DFT-PBEsol predicts that CuAu-I-type GaAs0.5Sb0.5 (remark: without LO-TO splitting) has a highest Γ-point phonon frequency of 243 cm^-1.